Computed values

At the r2SCAN level, LaEuIr2B2N2 (space group P4mm) shows a CIE L* of 71, a CIELAB a* of -1, a CIELAB b* (+ yellow, − blue) of 11 and a CIELAB chroma C* of 11.
According to r2SCAN, AgPbCdO4 (space group Imma) has a magnetic moment of 0.00 Bohr magnetons per atom.
At the r2SCAN level, α-MoSi2 shows a molybdenum 4d occupation number per atom of 5.7, a molybdenum 4d band centre (filled states only, Fermi level at zero) of -3.11 eV, a silicon 3p occupation number per atom of 2.6 and a silicon 3p band centre (filled states only, Fermi level at zero) of -4.79 eV.
At the r2SCAN level, Cr2NiB2 (space group Immm) shows a theoretical minimum direct band gap of 0.55 eV.
According to r2SCAN, PdAuZn4 (space group C2/m) has an unscreened plasma energy of the conduction electrons of 8.14 eV, a lowest principal unscreened plasma frequency of 7.74 eV, a lowest plasmon energy of 12.56 eV, a plasmonic quality factor −ε1/ε2 at 633 nm of 1.2, a solar-weighted absorptance of an optically thick sample of 24 % and a visible light transmission (VLT) through a 10 nm film of 34 %.
At the r2SCAN+rVV10 level, RbHgCdBr5 (space group C2/c) shows a principal component of the electric field gradient at the rubidium site of 3.19 ×10²¹ V/m², an EFG asymmetry parameter η at the Rb site of 0.65, an absolute value of the nuclear quadrupole coupling constant of rubidium of 10.3 MHz, a maximum rubidium nuclear quadrupole resonance (NQR) frequency of 5.50 MHz, a principal component of the electric field gradient at the cadmium site of -6.47 ×10²¹ V/m² and an EFG asymmetry parameter η at the Cd site of 0.63.
At the r2SCAN level, Ba4GaTaO8 (space group Cmmm) shows a bulk modulus of 107 GPa.
At the r2SCAN+U level, TlCeIn2Cl6 (space group R3) shows an energy above hull (E_hull) of 54 meV atom⁻¹ and a ρ of 3.83 g/cc.
At the r2SCAN level, CuAg2Au9 (space group P4/mmm) shows a reflectivity for light of wavelength 450 nm of 43 %, a reflectivity for light of wavelength 550 nm of 60 %, a reflectivity for light of wavelength 633 nm of 88 % and a reflectivity for light of wavelength 650 nm of 90 %.
According to r2SCAN, MgRhSn2 (space group Cmcm) has a Fermi-level density of states g(EF) in the presence of SOC of 0.31 per eV per atom.
According to r2SCAN, ScWRh6 (space group P4/mmm) has a V/N of 14.4 Å³/atom.
At the r2SCAN level, Mn2FeInC (space group P4/mmm) shows a principal component of the electric field gradient at the manganese site of -9.20 ×10²¹ V/m², an EFG asymmetry parameter η at the Mn site of 0.09, an absolute value of the nuclear quadrupole coupling constant of manganese of 73.4 MHz, a maximum manganese nuclear quadrupole resonance (NQR) frequency of 22.0 MHz, a principal component of the electric field gradient at the iron site of -6.81 ×10²¹ V/m² and an EFG asymmetry parameter η at the Fe site of 0.15.
At the r2SCAN+rVV10 level, In2SiTe (space group I-42d) shows an E_form of -0.14 eV per atom.
At the r2SCAN level, LaCuIn5 (space group P4/mmm) shows an absolute value of the nuclear quadrupole coupling constant of copper of 2.93 MHz and a maximum copper nuclear quadrupole resonance (NQR) frequency of 1.47 MHz.
According to r2SCAN, Ca3Zn8In (space group R3m) has an elastic stiffness C11 of 94.0 GPa, an elastic stiffness C12 of 39.6 GPa, an elastic stiffness C13 of 32.3 GPa, an elastic stiffness C33 of 104 GPa, an elastic stiffness C44 of 11.1 GPa and an elastic stiffness C14 of -6.3 GPa.
At the r2SCAN+rVV10 level, Rb2KGaCl6 (space group P-3m1) shows an average electron effective mass of 0.67 m₀.
At the r2SCAN+U level, Cs3Ag2PuCl9 (space group P-3m1) shows a plutonium 5f band centre (filled states only, Fermi level at zero) of -1.99 eV, a chlorine 3p occupation number per atom of 5.5 and a chlorine 3p band centre (filled states only, Fermi level at zero) of -2.79 eV.
At the r2SCAN + SOC level, LiInSnSe4 (space group I-4) shows a valence-band split-off energy of 0.36 eV, a spin splitting ΔEVB of 19 meV, a valence-band spin-splitting coefficient α of 0.25 eV Å, a spin splitting of the conduction band of 0.00 meV and a conduction band spin splitting parameter αc of 0.07 eV Å.
At the r2SCAN+U shifted to the HSE06 gap level, Cs2Co(SO4)2·6H2O (space group P21/c) shows a direct optical absorption onset E_onset at 1 μm⁻¹ of 5.99 eV, a theoretical offset of the absorption onset above the band gap of 0.88 eV, a direct optical absorption onset E_onset at 10 μm⁻¹ of 8.41 eV, a coefficient of direct absorption for 589 nm light of 0.00 per μm and an ideal solar conversion efficiency of a 0.5 micron thick PV cell without phonon-assisted absorption of 0.0 %.
According to r2SCAN+rVV10, Rb2K2HgBi2 (space group R-3m) has a principal component of the electric field gradient at the rubidium site of 5.27 ×10²¹ V/m², an EFG asymmetry parameter η at the Rb site of 0.00, an absolute value of the nuclear quadrupole coupling constant of rubidium of 17.0 MHz, a maximum rubidium nuclear quadrupole resonance (NQR) frequency of 8.50 MHz, a principal component of the electric field gradient at the potassium site of 0.88 ×10²¹ V/m² and an EFG asymmetry parameter η at the K site of 0.00.
According to r2SCAN+rVV10, Y5SiTe4 (space group I4/m) has a V/N of 28.3 Å³/atom.
According to r2SCAN+U, LaCuTa2O7Br (space group P4/mmm) has an abs(m_spin) on Cu (SOC) of 0.64 μB.
At the r2SCAN level, Hf6CN2 (space group P-31m) shows a G of 73.5 GPa, an E-modulus of 193 GPa, a Poisson's ratio ν of 0.31, a ρ of 13 g/cc, an inverse volume compressibility of 172 GPa and a universal anisotropy index A^U of 5.1.
At the r2SCAN level, MgCd2S3 (space group Cmc2_1) shows a principal component of the electric field gradient at the magnesium site of -0.026 ×10²¹ V/m², an EFG asymmetry parameter η at the Mg site of 0.74, an absolute value of the nuclear quadrupole coupling constant of magnesium of 0.126 MHz, a maximum magnesium nuclear quadrupole resonance (NQR) frequency of 0.035 MHz, a principal component of the electric field gradient at the cadmium site of 0.62 ×10²¹ V/m² and an EFG asymmetry parameter η at the Cd site of 0.22.